DFT results

* amorphous InGaZnO4 quenched at 270 K/ps, O atom (bonded to 1 In and 2 Ga; 3.24 Å from the defect) at an O vacancy holding one H (charge -1; as H on metal; the missing O was bonded to 2 In, 1 Ga and 1 Zn; nearest metals Ga at 1.8 Å, Zn at 1.9 Å, In at 2.3 Å, In at 3.5 Å and In at 3.6 Å): LAK on r2SCAN geometries (remark: such values missed their lab check; a learned potential made the glass; metals trap two of the electrons, and in HSE06 such forms are almost never as stable as charge +1; includes a lasting rearrangement of the glass) electric quadrupole coupling constant C_Q of the O-17 nucleus 4.12 MHz